When LiCdAsO4 (I-4) is calculated with PET-OMat-S (machine-learned potential) (remark: without LO-TO splitting), the highest phonon wavenumber at q = 0 (without LO–TO splitting) is 762 cm⁻¹.